First-principles data

compound	space group	functional	result
AlSSi	R-3m, #166	r²SCAN+rVV10 shifted to the HSE06 gap	n(0) 2.66; electronic dielectric constant 7.05; n(589 nm) 2.88; optical birefringence (λ → ∞) 0.087; birefringence at a wavelength of 589 nm 0.087; energy at which direct absorption first reaches 1 per micrometre 2.80 eV
PbVF7	P-1	r²SCAN+rVV10 shifted to the HSE06 gap	n(0) 1.91; electronic dielectric constant 3.65; n(589 nm) 1.99; optical birefringence (λ → ∞) 0.026; birefringence at a wavelength of 589 nm 0.037; Abbe value 13
Ca3Li4N6Sn2	C2/m, #12	r²SCAN shifted to the HSE06 gap	n(0) 2.29; electronic dielectric constant 5.23; n(589 nm) 2.44; optical birefringence (λ → ∞) 0.114; birefringence at a wavelength of 589 nm 0.147; energy at which direct absorption first reaches 1 per micrometre 2.62 eV
H7ReSr3	P63/mmc, #194	r²SCAN shifted to the HSE06 gap	n(0) 2.08; electronic dielectric constant 4.34; n(589 nm) 2.29; optical birefringence (λ → ∞) 0.013; birefringence at a wavelength of 589 nm 0.050; energy at which direct absorption first reaches 1 per micrometre 2.09 eV
C14H12FeN2O6	C2/c, #15	r²SCAN+rVV10 shifted to the HSE06 gap	n(0) 1.79; electronic dielectric constant 3.19; n(589 nm) 1.91; optical birefringence (λ → ∞) 0.225; birefringence at a wavelength of 589 nm 0.452; energy at which direct absorption first reaches 1 per micrometre 2.55 eV
AlCuS4Sn	Imma, #74	r²SCAN shifted to the HSE06 gap	n(0) 2.74; electronic dielectric constant 7.50; n(589 nm) 3.02; optical birefringence (λ → ∞) 0.095; birefringence at a wavelength of 589 nm 0.091; energy at which direct absorption first reaches 1 per micrometre 1.56 eV
CsCu2F8Rb	I-4, #82	r²SCAN shifted to the HSE06 gap	n(0) 1.60; electronic dielectric constant 2.55; n(589 nm) 1.63; optical birefringence (λ → ∞) 0.257; birefringence at a wavelength of 589 nm 0.291; Abbe value 26
As2BiFeO8	I-4m2, #119	r²SCAN+U shifted to the HSE06 gap	n(0) 2.13; electronic dielectric constant 4.53; n(589 nm) 2.27; optical birefringence (λ → ∞) 0.123; birefringence at a wavelength of 589 nm 0.170; energy at which direct absorption first reaches 1 per micrometre 1.88 eV
Cs2Rb3ReO6	C2/m	r²SCAN shifted to the HSE06 gap	n(0) 1.96; electronic dielectric constant 3.83; n(589 nm) 2.03; optical birefringence (λ → ∞) 0.044; birefringence at a wavelength of 589 nm 0.055; Abbe value 16
F6NaTiTl2	I4/mmm, #139	r²SCAN+U shifted to the HSE06 gap	n(0) 1.74; electronic dielectric constant 3.02; n(589 nm) 1.77; optical birefringence (λ → ∞) 0.020; birefringence at a wavelength of 589 nm 0.021; energy at which direct absorption first reaches 1 per micrometre 5.64 eV
BaO4SrZr	I4mm, #107	r²SCAN shifted to the HSE06 gap	n(0) 1.95; electronic dielectric constant 3.79; n(589 nm) 1.98; optical birefringence (λ → ∞) 0.046; birefringence at a wavelength of 589 nm 0.049; Abbe value 37
CsNp2O7Sr	P4/mmm, #123	r²SCAN shifted to the HSE06 gap	n(0) 2.11; electronic dielectric constant 4.44; n(589 nm) 2.41; optical birefringence (λ → ∞) 0.131; birefringence at a wavelength of 589 nm 0.471; energy at which direct absorption first reaches 1 per micrometre 2.32 eV